First-principles data

PET-OMat-S (machine-learned potential) gives ZnGaAlO4 (R3m, #160) (under +2.25% shear between [11-20] and [1-100]) a strain energy of 0.841 meV/atom and a shear stress of 1.085 GPa.
rev-vdW-DF2 predicts that Ge4OS3 (Pm, #6) has a lattice constant a of 4.426 Å, a unit cell dimension b of 3.513 Å, a cell parameter along the c axis of 10.19 Å, a theoretical density of 4.225 g/cc, a ⟨d_NN⟩ of 2.266 Å and a β (conventional cell) of 92.95 degrees.
GW (G0W0@PBE) gives SnWO5 (Pm, #6) (uniaxial strain ε = +2.4% along [100]) a calculated minimum direct energy gap of 2.768 eV.
MACE-MPA-0 (machine-learned potential) predicts that Mg2Cd (Cmcm, #63) (ε = +2.4% along [010], all other strain components zero) has a strain energy of 2.236 meV/atom and an axial stress under uniaxial loading (tensile positive) of 1.304 GPa.